According to r2SCAN, orthorhombic Nb7B6C3 [Cmmm, #65] has a B0 of 296 GPa.
At the r2SCAN level, monoclinic NdSe2 [P21/c, #14] shows a B0 of 71 GPa.
According to r2SCAN+rVV10, cubic NiSc [Pm-3m, #221] has a B0 of 120 GPa.
At the r2SCAN level, tetragonal In3Pd12Ta [P4/mmm, #123] shows a B0 of 171 GPa.
At the r2SCAN+rVV10 level, cubic BiIn16As15 [I-43m, #217] shows a B0 of 58 GPa.
At the r2SCAN+U level, monoclinic MoPrO4 [C2/c, #15] shows a B0 of 141 GPa.
At the r2SCAN+rVV10 level, magnesite (MgCO3) shows a B0 of 122 GPa. Experiment gives it a bulk modulus of 113.8 GPa (calcite type, 298 K, adiabatic, Hill average of single-crystal stiffnesses, ultrasonic pulse).
According to r2SCAN, orthorhombic Zr2MgN3 [Pnma, #62] has a B0 of 230 GPa.
According to r2SCAN, rhombohedral NbHf4C5 [R-3m, #166] has a B0 of 259 GPa.
At the r2SCAN level, Cu2CdGeSeS3 [Cm] shows a B0 of 74 GPa.
At the r2SCAN+U level, tetragonal Fe8Sr8O23 shows a B0 of 157 GPa.
According to r2SCAN, AgZn2BO4 [I-4] has a B0 of 169 GPa.